1. wurtzite ZnO, Ag substitutional on Zn, Δμ at the growth limit of lowest defect ΔHf: r2SCAN with HSE06 band edges (remark: further charges may be stable) energy of defect formation with the Fermi level at the gap centre 2.09 eV